DFT results

According to ωB97M-V//r2SCAN+rVV10, the reaction [C2H3O2]* + Ru(EtCp)(dmpd) → dmpd* + [C2H3O2]Ru(EtCp) (Ru(EtCp)(dmpd) = (2,4-dimethylpentadienyl)(ethylcyclopentadienyl)ruthenium) at a full inhibitor layer of acetic acid (bound by AcOH + OH* → C2H3O2* + H2O; 3.4 per nm²), less one molecule per cell, on a-SiO$_{2}$ (4.1 OH/nm²) (1.45 nm² cell) (remark: not checked against measurements; one patch of a glass that a learned potential made; the slab has a lower form) has a reaction energy from the separated reactants to the separated products of 1.91 eV.

At the rev-vdW-DF2 level, the reaction Rh(acac)* → Rh(CH3C(O)CHC(CH2)O)* + H* on Rh(111) (acac: acetylacetonate) (remark: this method puts whole depositions too far uphill) shows a surface reaction energy ΔE, each adsorbate in its own cell of -0.53 eV.

According to RPBE//rev-vdW-DF2, the reaction Mo(CH3NCH2)(N(CH3)2)3* → Mo(N(CH3)2)3* + CH3NCH2* on Mo(111) (remark: this method puts whole depositions too far uphill) has a surface reaction energy ΔE, each adsorbate in its own cell of -2.80 eV.

According to optB88-vdW//rev-vdW-DF2, the reaction Cu(iPr-amd)* + H* → Cu* + HiPr-amd* on Cu(111) (HiPr-amd: N,N'-diisopropylacetamidine, iPr-amd: N,N'-diisopropylacetamidinate) (remark: this method puts whole depositions too far uphill) has a surface reaction energy ΔE, each adsorbate in its own cell of -0.03 eV.

At the RPBE//rev-vdW-DF2 level, the reaction Ru(CH2CHCH2)2(cod)* + O* → Ru(CH2CHCH2)(CH2CHCH)(cod)* + OH* on Ru(0001) (cod: 1,5-cyclooctadiene) (remark: this method puts whole depositions too far uphill) shows a surface reaction energy ΔE, each adsorbate in its own cell of -0.60 eV.

According to r2SCAN+rVV10//rev-vdW-DF2, the bond scission of adsorbed CH$_{3}$N(CH$_{2}$)CH$_{3}$ that gives CH$_{3}$N(CH$_{2}$)CH$_{2}$* and H* on platinum (111) (remark: not checked against measurements) has a surface reaction energy ΔE, each adsorbate in its own cell of -0.28 eV.

According to r2SCAN+rVV10, the reaction Ru(tmm)(CO)3 → Ru(tmm)(CO)2* + CO (Ru(tmm)(CO)3 = tricarbonyl(trimethylenemethane)ruthenium) at a full inhibitor layer of acetylacetone (enol) (bound by Hacac + OH* → C5H7O2* + H2O; 3.3 per nm²), less one molecule per cell, on a-HfO$_{2}$ (6.7 OH/nm²) (1.19 nm² cell) (remark: not checked against measurements; one patch of a glass that a learned potential made) has a ΔE$_{rxn}$ (separated reactants → adsorbed products) of 1.31 eV and a reaction energy from the separated reactants to the separated products of 1.18 eV.

According to RPBE//rev-vdW-DF2, CH$_{3}$Cl_ads → CH$_{3}$_ads + Cl_ads on silicon-terminated Mo$_{3}$Si(110) (remark: not checked against measurements) has a surface reaction energy ΔE, each adsorbate in its own cell of -1.22 eV.

According to r2SCAN+rVV10//rev-vdW-DF2, the reaction CH3CNCH3* → CH3NCCH2* + H* on Si-terminated IrSi(011) (axes b < a < c) (remark: not checked against measurements) has a surface reaction energy ΔE, each adsorbate in its own cell of 0.14 eV.

According to rev-vdW-DF2, SiCl$_{2}$N(C(CH$_{3}$)(NCH$_{3}$))(CH$_{3}$)* → Me-amd* + SiCl$_{2}$* on the Si-terminated CoSi$_{2}$(111) surface (Me-amd: N,N'-dimethylacetamidinate) (remark: not checked against measurements) has a surface reaction energy ΔE, each adsorbate in its own cell of 0.38 eV.

At the rev-vdW-DF2 level, the reaction hfac* + O* → CF3C(O)CC(CF3)O* + OH* on Ir(111) (hfac: hexafluoroacetylacetonate) (remark: not checked against measurements) shows a surface reaction energy ΔE, each adsorbate in its own cell of 0.17 eV.

According to RPBE//r2SCAN+rVV10, the reaction Al(CH3)3(g) → Al(CH3)2* + CH3* (dissociative adsorption) at the two atoms of one dimer (bare Si and bare Si) on silicon (001)-2x1 passivated with chlorine except at the sites involved (2.36 nm² cell) (remark: not checked against measurements) has a product energy relative to the isolated reactants of -1.72 eV.

According to optB88-vdW//rev-vdW-DF2, the reaction Mo((CH3)3CN)2(N(CH3)2)(NH3)* → Mo((CH3)3CN)2(NH3)* + N(CH3)2* on Mo/N-terminated β-Mo2N(001) (remark: this method puts whole depositions too far uphill; the program warned about an electronic state) has a surface reaction energy ΔE, each adsorbate in its own cell of 0.03 eV.

According to optB88-vdW//r2SCAN+rVV10, the reaction Hf(NEtMe)4 → C12H31HfN4* + H* (by C-H scission; Hf(NEtMe)4 = tetrakis(ethylmethylamido)hafnium) at a full inhibitor layer of butanethiol (bound by BuSH → C4H9* + S* + ½ H2; 2.7 per nm²) on bare tungsten(110) (1.48 nm² cell) (remark: not checked against measurements; a product has no bond to the surface, and might desorb; the inhibitors move aside, over an unknown barrier) has a ΔE$_{rxn}$ (separated reactants → adsorbed products) of -0.66 eV.